First-principles data

crystal; functional; distance to the nearest Rh atom (at the easiest hop's saddle) [Å]; height above the clean surface's outermost atom (at the easiest hop's saddle) [Å]; Bader charge (at the easiest hop's saddle) [e]; magnitude of its Hirshfeld spin moment (at the easiest hop's saddle) [μB]
adsorbed Ag monomer on compressively strained Rh(111) (1.5%, biaxial); DFT (PBEsol); 2.62; 2.22; 0.14; 0.00